[r²SCAN+SOC] Ti₃HfCN₃ (Amm2, no. 38): DOS near EF (about ±0.4 eV) = 0.360 states/eV per atom